Hf1 O4 Zr1 (Pc), Y incorporated on the Zr sublattice (Y(Zr)), polar orthorhombic phase, Hf and Zr in alternate (001) planes, charge 0, spin 1/2, about C1 symmetry, nucleus: Hf with 7 O at 2.05 to 2.21 Å, 2.16 Å from the atom with the most spin / HSE (remark: a lower, rearranged state exists; the isotropic part lacks core polarization) / ¹⁷⁷Hf HFC principal value Aii (lowest in magnitude): -19.3 MHz / intermediate-magnitude principal value of the ¹⁷⁷Hf hyperfine tensor: -20.7 MHz / ¹⁷⁷Hf HFC principal value Aii (greatest in magnitude): -22.0 MHz
monoclinic HfO2, Ca incorporated on the Hf sublattice adjacent to Sn incorporated on the Hf sublattice (Ca(Hf)–Sn(Hf)), charge -1, spin 1/2, about C1 symmetry, nucleus: Hf with 7 O at 1.98 to 2.32 Å, 2.09 Å from the atom with the most spin / HSE (remark: this charge is never the stable one; the isotropic part lacks core polarization) / ¹⁷⁷Hf HFC principal value Aii (lowest in magnitude): -22.7 MHz / intermediate-magnitude principal value of the ¹⁷⁷Hf hyperfine tensor: -24.5 MHz / ¹⁷⁷Hf HFC principal value Aii (greatest in magnitude): -26.4 MHz
hafnon (HfSiO4), Al incorporated on the Si sublattice adjacent to N incorporated on the O sublattice (Al(Si)–N(O)), charge +3, spin 1/2, about C1 symmetry, nucleus: Hf with 8 O at 2.00 to 2.41 Å, 3.29 Å from the atom with the most spin / HSE (remark: the isotropic part lacks core polarization) / ¹⁷⁷Hf HFC principal value Aii (lowest in magnitude): 18.2 MHz / intermediate-magnitude principal value of the ¹⁷⁷Hf hyperfine tensor: 18.5 MHz / ¹⁷⁷Hf HFC principal value Aii (greatest in magnitude): 27.3 MHz